Simulation summary

amorphous InGaZnO4 of low density (4.75 g/cm³), O atom (neighbours Ga at 1.85 Å (which has 4 O), Zn at 2.01 Å (3 O), In at 2.06 Å (4 O)), defect-free, quenched sample 2, 1 eV broadening, energy scale calibrated to ZnO's measured peak
functional: r2SCAN with half a core hole
remark: such values missed their lab check; a learned potential made the glass
onset energy of the oxygen K-edge NEXAFS spectrum at the 0.25 Mb level: 531.56 eV
normalized first moment of the O K-edge XAS spectrum over 528–548 eV: 538.64 eV
O K-edge XAS peak position (1st of 2 peaks): 535.1 eV
O K-edge photoabsorption peak location (no. 2 of 2): 537.5 eV